| Crystal | Symmetry | Functional | Theoretical smallest direct band-gap energy Eg,dir [eV] | Theoretical electronic band gap Eg with SOC included [eV] |
|---|---|---|---|---|
| triclinic C16H12ClNOS | No. 2 | HSE | 3.80 | 3.80 |